When WPt2Ni2(100) (C2/m, #12) (9.0 Å thin film) is calculated with SevenNet-0 (machine-learned potential), the surface energy per unit area is 2.59 J/m2.

We ran PET-MAD-S 1.6 (machine-learned potential) on HfZrCu3(010) (Cmcm, #63) (12.6 Å thin film) and found that its surface energy per unit area is 1.97 J/m2.

When Sr3BiS4(100) (I4/mmm, #139) (12.0 Å thin film) is calculated with r2SCAN+SOC (remark: doubtful: it includes the strain energy of another functional's geometry), the surface energy per unit area is 0.39 J/m2.

We ran DFT-LDA on NiCu8Ga6(10-11) (R-3, #148) (11.0 Å thin film) (remark: doubtful: it includes the strain energy of another functional's geometry) and found that its surface energy per unit area is 1.39 J/m2.

We ran DFT (PBEsol) on the (111) surface of Ca2Rh6B (Fm-3m) (9.3 Å film) and found that its surface energy per unit area is 1.67 J/m2.

We ran PET-MAD-S 1.6 (machine-learned potential) on RuRhAlSi(110) (F-43m, #216) (10.4 Å thin film) and found that its surface energy per unit area is 1.93 J/m2.

We ran r2SCAN+SOC on the (100) surface of La2Al2Ge (Cmcm) (8.2 Å film) (remark: doubtful: the cells may differ in a second way, such as a distortion that only some of them made, so their differences needn't come from the stated change) and found that its surface energy per unit area is 1.04 J/m2.

We ran SG4 on the (100) surface of AgCuTeO (P4/nmm) (3.8 Å film) and found that its surface energy per unit area is 0.31 J/m2.

When Cs2HgF6(110) (Fm-3m, #225) (9.6 Å thin film) is calculated with SevenNet-0 (machine-learned potential), the surface energy per unit area is 0.08 J/m2.

We ran HSE06 hybrid DFT on Ca6AuZn5(100) (Cmmm, #65) (7.7 Å thin film) (remark: doubtful: it includes the strain energy of another functional's geometry) and found that its surface energy per unit area is 0.70 J/m2.

We ran PBEsol+U on BaNiO2(100) (Cmcm, #63) (8.4 Å thin film) (remark: doubtful: it includes the strain energy of another functional's geometry) and found that its surface energy per unit area is 1.50 J/m2.

We ran r2SCAN meta-GGA on the (100) surface of In2Ga3As2Sb3 (Imm2) (6.5 Å film) and found that its surface energy per unit area is 0.57 J/m2.

We ran r2SCAN+SOC on Sr3Ti2O6(101) (I4/mmm, #139) (11.5 Å thin film) (remark: doubtful: it includes the strain energy of another functional's geometry) and found that its surface energy per unit area is 1.02 J/m2.

When TiPdGe(11-20) (P-6m2, #187) (6.4 Å thin film) is calculated with rMS-RPBEl (remark: doubtful: it includes the strain energy of another functional's geometry), the surface energy per unit area is 1.73 J/m2.

When Rb2PdSSe(100) (Imm2, #44) (7.4 Å thin film) is calculated with PET-OMAD-S (machine-learned potential), the surface energy per unit area is 0.71 J/m2.

We ran SevenNet-l3i5 (machine-learned potential) on Ti2GaC MAX phase(10-10) (P6_3/mmc, #194) (7.9 Å thin film) and found that its surface energy per unit area is 2.09 J/m2.

When V3CoNi2(110) (P4/mmm, #123) (5.3 Å thin film) is calculated with r2SCAN+rVV10, the surface energy per unit area is 3.21 J/m2.

We ran PET-OMat-S+D3(BJ) (machine-learned potential) on the (010) surface of Cd2P3I (C2/c) (4.6 Å film) and found that its surface energy per unit area is 0.80 J/m2.

We ran GAM on Y5Ru4Ga(101) (P4/mmm, #123) (13.3 Å thin film) (remark: doubtful: it includes the strain energy of another functional's geometry) and found that its surface energy per unit area is 1.96 J/m2.

We ran GAM on Nb5Cu(110) (P4/mmm, #123) (4.7 Å thin film) (remark: doubtful: it includes the strain energy of another functional's geometry) and found that its surface energy per unit area is 2.55 J/m2.

We ran PET-OMat-S (machine-learned potential) on Sc5SbTe4(100) (I4/m, #87) (9.2 Å thin film) and found that its surface energy per unit area is 0.46 J/m2.

When Ti4AuC2As(11-20) (P-6m2, #187) (7.7 Å thin film) is calculated with DFT (PBEsol), the surface energy per unit area is 2.21 J/m2.

When the (10-10) surface of TaNiSi (P-62m) (21.2 Å film) is calculated with SevenNet-l3i5 (machine-learned potential), the surface energy per unit area is 2.51 J/m2.

When HfPdAgAl(110) (F-43m, #216) (13.6 Å thin film) is calculated with HSE06 hybrid DFT (remark: doubtful: it includes the strain energy of another functional's geometry), the surface energy per unit area is 1.43 J/m2.